According to r2SCAN+U, CoTeO4 in I41md (remark: not an altermagnet) has a current spin polarization along the optimal direction of 0.00 %, a maximum altermagnetic splitting ΔE$_{max}$ of 0.00 eV and a mean altermagnetic spin-splitting energy ⟨ΔE⟩ of 0.000 eV.
At the r²SCAN level, rhombohedral Bi$_2$O$_3$ in R32, #155 shows a calculated band gap of 2.63 eV. Experimentally, Bi2O3 (phase not stated) has a band gap of 2.8 eV (n-type electrode).
According to AFQMC on cohesion (with the RPA's size correction), Bi2O2Se in I4/mmm has a cohesive energy from auxiliary-field quantum Monte Carlo of 3.73 eV/atom and a correlation fraction of the cohesive energy (E$_{coh}$^corr/E$_{coh}$) of 71 %.
At the r²SCAN level, monoclinic Zr$_3$BN$_5$ in P2$_1$/m, #11 shows a formation enthalpy of -1.62 eV/atom.
According to r²SCAN, monoclinic Cu$_3$VO$_6$ in P2$_1$/c, #14 has an average volume per atom of 10.6 Å³ per atom.
According to r²SCAN, cubic K$_4$Sr$_4$PtTi$_3$Ru$_4$O$_{24}$ in P$\bar{4}$3m, #215 has an energy gain of the lowest magnetic state found (collinear or noncollinear) over the trial's own order of 0.0 meV per magnetic atom, a stabilisation energy of non-collinear magnetic order at fixed crystal structure of 0.0 meV per magnetic atom, an E(lowest collinear) − E(noncollinear) of 0.0 meV per magnetic atom, an energy lowering from the most stable planar or collinear to a non-coplanar spin structure of 0.0 meV per magnetic atom, an E$_{FM}$ − E$_{min}$ (minimum over collinear and non-collinear orders) of 102 meV per magnetic atom and a magnetisation with non-collinear order allowed of 0.15 T.
At the r²SCAN level, the (11-23) surface of NaF3 in R-3m (remark: perhaps lowered by a distortion) shows a surface energy per unit area of 0.22 J m-2.
At the r2SCAN+U level, Cu3FeGa4O9 in P-6m2 shows a magnetisation with non-collinear order allowed of 0.00 T and a net magnetization per magnetic atom after relaxation of the spin directions of 0.00 μ_B.
At the HSE level, hexagonal Sc$_2$Be$_2$C$_2$S in P6$_3$/mmc, #194 shows a calculated band gap of 1.19 eV.
According to r²SCAN, tetragonal Co$_2$O(PO$_4$) in P4$_1$22, #91 has a highest magnetic moment on any atom of 2.77 μ_B, a magnetization of 0.00 T and an energy of the lowest non-ferromagnetic order relative to the ferromagnetic state of -125 meV per magnetic atom.
At the r2SCAN+rVV10 level, monoclinic Nb$_2$Se$_5$ in Pm, #6 (remark: the magnetic order is undecided) shows a net magnetic moment μ of 0.13 μ_B/atom.
According to r2SCAN+U, Na2Li4Co2O5 in Pmn21 has a highest magnetic moment on any atom of 2.44 μ_B, a magnetization of 0.00 T and an energy of the lowest non-ferromagnetic order relative to the ferromagnetic state of -32 meV per magnetic atom.